[ωB97M-V//ωB97X-D3(BJ)] gaseous Si(nBu)F3, name: butyltrifluorosilane (remark: the ion is at best metastable; a dipole-bound anion wouldn't show in this basis): EA_ad = -0.93 eV
[r2SCAN+rVV10] Ru(0001) (clean surface), reaction HfCp(NMe2)3 → C11H22HfN3* + H* (by C-H scission; HfCp(NMe2)3 = (cyclopentadienyl)tris(dimethylamido)hafnium) at a full inhibitor layer of aniline (bound by aniline → C6H6N* + ½ H2; 1.9 per nm²), 1.57 nm² supercell (remark: not checked against measurements): ETS − E(separated reactants) = -0.60 eV, ETS − EIS, with the adsorbed state as initial state (IS) = 0.56 eV, change in transition-state energy due to the inhibitor (inhibited − uninhibited, most favorable site on each) = 2.46 eV, reaction energy from the separated reactants to the adsorbed products = -1.47 eV
[HSE06] BaPtCd2 in Cmcm, r2SCAN structure, axes a < c < b: ρλ along the a axis at constant λ = 15.0 ×10⁻¹⁶ Ω m², ρ₀λ product along b (constant mean free path approximation) = 29.0 ×10⁻¹⁶ Ω m², c-axis ρ₀λ figure of merit in the constant-mean-free-path approximation = 17.6 ×10⁻¹⁶ Ω m², resistivity-mean free path product ρλ in the constant-λ approximation (from the orientationally averaged conductivity) = 19.0 ×10⁻¹⁶ Ω m²
[DD-PBE0] N occupying the oxygen site in a-InGaZnO4 cooled from the melt at 270 K/ps, host O site with Ga/In/Zn/In neighbours originally at 1.88/2.08/2.28/2.36 Å, EF at CB minimum, w.r.t. ½N2 and ½O2 (remark: a learned potential made the glass; not checked against measurements, and a related check on crystals missed; a single hole may be bound too weakly; one site in one model): formation energy of the defect in the 0 charge state = 4.70 eV
[HSE06 on r2SCAN geometries] amorphous In-Ga mixed oxide with a molar In-to-Ga ratio of 1:2, In atom (bonded to 5 O at 2.07 to 2.21 Å), defect-free quenched configuration #2 (remark: such values missed their lab check, which had only other elements; a learned potential made the glass): ¹¹⁵In quadrupole coupling C_Q (eQV_zz/h) = -196 MHz
[r2SCAN-D4//ωB97X-D3(BJ)] gas-phase reaction CH3CH2OH + SiCl(OSiH3)3 → HCl + Si(OSiH3)3(OCH2CH3), second reactant: a molecular model of a chloride; surface modeled: silica (remark: not checked against measurements): H(products) − H(reactants) at 298 K = -19.7 kJ/mol
[PBE0-D3(BJ)/SMD//B3LYP-D4 with no outer waters] aqueous conversion of [Cd(H3SiO4)(H2O)5]⁺ (octahedral, singlet, ligand bound by 1 O, protonated at O ×3) to [Cd(H3SiO4)(H2O)6]⁺ (pentagonal bipyramidal, singlet, ligand bound by 1 O, protonated at O ×3), balanced by liquid water; ligand, in any protonation state: silicate (remark: not checked against measurements): standard Gibbs energy change (ΔG°, 25 °C) = 19.2 kJ/mol
[r2SCAN+rVV10] Si27C18O45H54 supercell representing low-k OSG (SiCOH) with 2 terminal methyls per 3 Si, reaction Si-CH3 + HBr → Si-Br + CH4 of one molecule with one Si-CH3 bond, attack at the Si of one SiO3C1 unit, 1.83 Å bond taken as typical, leaving C attached to 3 H and 1 Si at 109°, 110° and 113° to this bond (remark: the glass is a bond-switching model): ΔZPE of the pre-reaction complex (vs. free molecule + bare glass) = 0.05 eV, ΔZPE of reaction (free gas + empty glass → reacted glass + gas-phase by-product) = 0.09 eV
[r2SCAN with HSE06 band edges] wurtzite InN in P63mc, vanadium (V, which isn't a vacancy) on In's site (remark: a further charge may be stable; this method missed its lab check): maximum stable charge state, q_max = 2 e, lowest thermodynamically stable charge state = 0.00 e
[rev-vdW-DF2] adsorbed SiCl3F on Ni/Si-terminated NiSi(111): ΔZPVE on adsorption = 0.02 eV, q_Bader(ads) = -0.04 e, work function change upon adsorption at one adsorbate per 1.16 nm² = 0.03 eV, top harmonic vibrational frequency of the adsorbed species = 899 cm⁻¹
[r2SCAN] Ga at the coincidence interface of Cu(111) with Ru(0001), one solute atom per 0.72 nm², matched at 13:12 surface cells, rotated by 16.1°, Ru strained by -2.7% and -2.7% (remark: not checked against measurements; an idealized interface, with no sites tried inside the Ru; the conductor would break within itself first): free-surface segregation energy of a solute from a substitutional site in bulk Cu to the Cu fracture surface (negative if bound) = -0.48 eV
[PBEsol on HSE06 geometries] HfO2 on Si(001), Si dangling bond (backed by three Si) with Sb in place of the Si (charge 0; 0.3 Å into the Si from the interface; nearest its centre are Sb at 0.0 Å, Si at 2.5 Å and Si at 2.6 Å) in a stack (remark: atoms' shifts narrowly missed their lab check; one small model of the interface): initial-state Si 2p BE with the defect minus that without it, for one atom 2.5 Å from the defect center = 0.18 eV, defect-induced initial-state Si 2p binding-energy shift for one atom 2.6 Å from the defect center (lower-valued of 2 site types at that distance) = 0.21 eV, initial-state Si 2p BE shift due to the defect for the atom with the higher of 2 distinct values 2.6 Å from its center = 0.29 eV, initial-state O 1s BE with the defect minus that without it, for one atom 3.3 Å from the defect center = 0.04 eV, initial-state Hf 4f BE with the defect minus that without it, for one atom 3.3 Å from the defect center = -0.04 eV, defect-induced Si 2p BE shift without final-state effects (mean of 2 atoms 3.8 Å from the defect center) = 0.04 eV